Computed values

Task: estimate the a hydrogen-like model (on r2SCAN+rVV10's band mass) result for the point defect Ne(In) in zinc-blende indium(III) phosphide [F-43m, No. 216] (remark: a hydrogen-like estimate).
Answer: defect's acceptor level by DD-RSH-CAM, above the valence-band top 0.04 eV

Q: What does r²SCAN give for Zn4BeS5 [I-4m2]?
A: The volume is 18.5 Å³/atom.

Task: estimate the HSE06 result for La6BO6N3 [Cmcm].
Answer: computed band gap 2.02 eV

Task: estimate the r²SCAN result for the (0001) surface of Ca4Bi2O9 [P-3c1].
Answer: ionization energy 4.47 eV

Task: estimate the r²SCAN result for the (011) surface of NiBeP [Pnma] (no spin).
Answer: surface energy 0.89 J/m2

Q: What does r2SCAN+rVV10 give for cubic ScPd [Pm-3m, No. 221]?
A: The bulk modulus is 126 GPa.

Task: estimate the r²SCAN result for an isolated Au solute atom in rhombohedral Zr3C2 [R-3m, No. 166].
Answer: heat of solution of Au 1.38 eV, heat of solution of Au at saturation 2.84 eV and change of volume by one atom of Au 19.1 Å³

Q: What does r²SCAN give for the (310) surface of Pd7Au5 [C2/m]?
A: The surface energy is 1.31 J/m2.

Task: estimate the r²SCAN result for orthorhombic Cu2MgGeSe4 [Pmn2_1, No. 31].
Answer: energy of formation -0.58 eV/atom

Task: estimate the HSE06 result for monoclinic SrZnAs2O7 [P2_1/c, No. 14].
Answer: net moment 0.00 μB/atom

Q: What does r²SCAN give for monoclinic TiTaMo(20-1) surface [C2/m, No. 12]?
A: The adsorption energy of H2O by r2SCAN is -0.83 eV, the adsorption energy of NH3 by r2SCAN is -1.01 eV and the adsorption energy of H2O less that of NH3 by r2SCAN is 0.183 eV.

Task: estimate the r²SCAN result for monoclinic GaAl2As3 [Cc, No. 9].
Answer: static permittivity that screens a point charge 11.2